rock-salt tantalum(IV) carbide, $\mathrm{Cd_{Ta}}$ | PBEsol (remark: not checked against measurements) | change in formation energy at a hydrostatic volume change of -1.5% 133 meV | change in formation energy at a hydrostatic volume change of +1.5% -134 meV | change in formation energy at -2% biaxial strain in the (001) plane 267 meV | change in formation energy at +2% biaxial strain in the (001) plane -319 meV | change in formation energy at -1% strain under uniaxial stress along [100] 60 meV | change in formation energy at +1% strain under uniaxial stress along [100] -69 meV
InGaZnO$_{4}$ (indium gallium zinc oxide) [No. 10], $\mathrm{Co_{Ga}}$, chemically ordered cations, lowest-energy relaxed structure in each charge state | HSE06 (remark: the spin is unsure; the supercell may bias an open shell's anisotropy; not checked against measurements) | change in formation energy at a hydrostatic volume change of -1.5% (charge +1, Fermi level at the valence band top) -10 meV | change in formation energy at a hydrostatic volume change of +1.5% (charge +1, Fermi level at the valence band top) 9 meV | change in formation energy at -2% biaxial strain in the (001) plane (charge +1, Fermi level at the valence band top) 13 meV | change in formation energy at +2% biaxial strain in the (001) plane (charge +1, Fermi level at the valence band top) -15 meV | change in formation energy at -1% strain under uniaxial stress along [100] (charge +1, Fermi level at the valence band top) 13 meV | change in formation energy at +1% strain under uniaxial stress along [100] (charge +1, Fermi level at the valence band top) -15 meV
hcp cobalt metal, $\mathrm{Ga_{Co}}$ | RPBE (remark: this method missed its lab check) | change in formation energy at a hydrostatic volume change of -1.5% 44 meV | change in formation energy at a hydrostatic volume change of +1.5% -44 meV | change in formation energy at -2% biaxial strain in the (001) plane 68 meV | change in formation energy at +2% biaxial strain in the (001) plane -95 meV | change in formation energy at -1% strain under uniaxial stress along [100] 9 meV | change in formation energy at +1% strain under uniaxial stress along [100] -13 meV
anatase titanium(IV) oxide, $\mathrm{N_{O}}$-$\mathrm{Al_{Ti}}$ pair, lowest-energy structure taken separately for each charge | HSE06 (remark: the supercell may bias an open shell's anisotropy; not checked against measurements) | change in formation energy at a hydrostatic volume change of -1.5% (charge +1, Fermi level at the valence band top) 166 meV | change in formation energy at -2% biaxial strain in the (001) plane (charge +1, Fermi level at the valence band top) -72 meV | change in formation energy at -1% strain under uniaxial stress along [100] in the most favourable orientation (charge +1, Fermi level at the valence band top) -74 meV
rutile germanium(IV) oxide, $\mathrm{V_{O}}$-$\mathrm{As_{Ge}}$ pair, lowest-energy structure taken separately for each charge | HSE06 (remark: not checked against measurements) | change in formation energy at a hydrostatic volume change of -1.5% (charge +1, Fermi level at the valence band top) 85 meV | change in formation energy at a hydrostatic volume change of +1.5% (charge +1, Fermi level at the valence band top) -104 meV | change in formation energy at -2% biaxial strain in the (001) plane (charge +1, Fermi level at the valence band top) 186 meV | change in formation energy at +2% biaxial strain in the (001) plane (charge +1, Fermi level at the valence band top) -277 meV | change in formation energy at -1% strain under uniaxial stress along [100] (charge +1, Fermi level at the valence band top) 23 meV | change in formation energy at +1% strain under uniaxial stress along [100] (charge +1, Fermi level at the valence band top) -42 meV
ZnO (zinc monoxide), $\mathrm{As_{Zn}}$, lowest-energy structure taken separately for each charge | HSE06 (remark: not checked against measurements) | change in formation energy at a hydrostatic volume change of -1.5% (charge +1, Fermi level at the valence band top) 101 meV | change in formation energy at a hydrostatic volume change of +1.5% (charge +1, Fermi level at the valence band top) -105 meV | change in formation energy at -2% biaxial strain in the (001) plane (charge +1, Fermi level at the valence band top) -2 meV | change in formation energy at +2% biaxial strain in the (001) plane (charge +1, Fermi level at the valence band top) -15 meV | change in formation energy at -1% strain under uniaxial stress along [100] (charge +1, Fermi level at the valence band top) 18 meV | change in formation energy at +1% strain under uniaxial stress along [100] (charge +1, Fermi level at the valence band top) 14 meV
B20 cobalt monosilicide [No. 198], $\mathrm{Cu_{Co}}$ | PBEsol (remark: not checked against measurements) | change in formation energy at a hydrostatic volume change of -1.5% 58 meV | change in formation energy at a hydrostatic volume change of +1.5% -57 meV | change in formation energy at -2% biaxial strain in the (001) plane 97 meV | change in formation energy at +2% biaxial strain in the (001) plane -89 meV | change in formation energy at -1% strain under uniaxial stress along [100] 17 meV | change in formation energy at +1% strain under uniaxial stress along [100] -16 meV
wurtzite AlN [P63mc], Ge on Al's site next to a vacancy of Al, in its lowest form at each charge | HSE06 (remark: not checked against measurements) | change in formation energy at a hydrostatic volume change of -1.5% (charge -1, Fermi level at the valence band top) 72 meV | change in formation energy at a hydrostatic volume change of +1.5% (charge -1, Fermi level at the valence band top) -86 meV | change in formation energy at -2% biaxial strain in the (001) plane (charge -1, Fermi level at the valence band top) 420 meV | change in formation energy at +2% biaxial strain in the (001) plane (charge -1, Fermi level at the valence band top) -518 meV | change in formation energy at -1% strain under uniaxial stress along [100] in the most favourable orientation (charge -1, Fermi level at the valence band top) 82 meV | change in formation energy at +1% strain under uniaxial stress along [100] in the most favourable orientation (charge -1, Fermi level at the valence band top) -93 meV
GaN (gallium mononitride), $\mathrm{Pt_{i}}$, lowest-energy structure taken separately for each charge | HSE06 (remark: not checked against measurements) | change in formation energy at a hydrostatic volume change of -1.5% (charge +1, Fermi level at the valence band top) 422 meV | change in formation energy at a hydrostatic volume change of +1.5% (charge +1, Fermi level at the valence band top) -420 meV | change in formation energy at -2% biaxial strain in the (001) plane (charge +1, Fermi level at the valence band top) 933 meV | change in formation energy at +2% biaxial strain in the (001) plane (charge +1, Fermi level at the valence band top) -776 meV | change in formation energy at -1% strain under uniaxial stress along [100] in the most favourable orientation (charge +1, Fermi level at the valence band top) 154 meV | change in formation energy at +1% strain under uniaxial stress along [100] in the most favourable orientation (charge +1, Fermi level at the valence band top) -156 meV
diamond cubic Si [Fd-3m], Cu on Si's site, in its lowest form at each charge | HSE06 (remark: the spin is unsure) | change in formation energy at a hydrostatic volume change of -1.5% (charge -1, Fermi level at the valence band top) -39 meV | change in formation energy at a hydrostatic volume change of +1.5% (charge -1, Fermi level at the valence band top) 33 meV | change in formation energy at -2% biaxial strain in the (001) plane in the most favourable orientation (charge -1, Fermi level at the valence band top) -344 meV | change in formation energy at +2% biaxial strain in the (001) plane in the most favourable orientation (charge -1, Fermi level at the valence band top) -408 meV | change in formation energy at -1% strain under uniaxial stress along [110] in the most favourable orientation (charge -1, Fermi level at the valence band top) -150 meV | change in formation energy at +1% strain under uniaxial stress along [110] in the most favourable orientation (charge -1, Fermi level at the valence band top) -96 meV
Ag (metallic silver), $\mathrm{P_{Ag}}$ | PBEsol (remark: this method missed its lab check) | change in formation energy at a hydrostatic volume change of -1.5% -12 meV | change in formation energy at a hydrostatic volume change of +1.5% 12 meV | change in formation energy at -2% biaxial strain in the (111) plane -20 meV | change in formation energy at +2% biaxial strain in the (111) plane 28 meV | change in formation energy at -1% strain under uniaxial stress along [100] -2 meV | change in formation energy at +1% strain under uniaxial stress along [100] -1 meV
BN [F-43m], interstitial H, in its lowest form at each charge | HSE06 (remark: not checked against measurements) | change in formation energy at a hydrostatic volume change of -1.5% (charge -1, Fermi level at the valence band top) 174 meV | change in formation energy at a hydrostatic volume change of +1.5% (charge -1, Fermi level at the valence band top) -174 meV | change in formation energy at -2% biaxial strain in the (001) plane in the most favourable orientation (charge -1, Fermi level at the valence band top) 255 meV | change in formation energy at +2% biaxial strain in the (001) plane in the most favourable orientation (charge -1, Fermi level at the valence band top) -543 meV | change in formation energy at -1% strain under uniaxial stress along [110] in the most favourable orientation (charge -1, Fermi level at the valence band top) 25 meV | change in formation energy at +1% strain under uniaxial stress along [110] in the most favourable orientation (charge -1, Fermi level at the valence band top) -155 meV